amorphous 2:1:3 indium-gallium-zinc oxide, In atom (neighbours O at 2.06, 2.07, 2.08, 2.18 and 2.28 Å; nearest metal Ga at 3.27 Å; 4.31 Å from the defect) at an O vacancy (charge +1; the missing O was bonded to 2 In and 2 Zn; nearest metals Zn at 2.0 Å, In at 2.1 Å, In at 2.4 Å, Zn at 2.8 Å and In at 3.4 Å)
functional: HSE06 on r2SCAN geometries
remark: not checked against measurements; a learned potential made the glass; it may ionize in a larger cell; this method's Ga and In couplings were 30 to 70% too small in two measured radicals; the isotropic part lacks core polarization; this form is never the stable one in HSE06
A_iso(¹¹⁵In): 116 MHz
principal hyperfine parameter A_ii of ¹¹⁵In (smallest in magnitude): 115 MHz
¹¹⁵In A-tensor principal value (middle by absolute value): 115 MHz
¹¹⁵In hyperfine coupling tensor principal component (largest in magnitude): 117 MHz